- AlN (F-43m): BEEF-vdW formation energy -1.4 eV per atom; vs lab value: AlN (P63mc): formation enthalpy = -76.1 kcal/mol (298 K, dissociation pressure)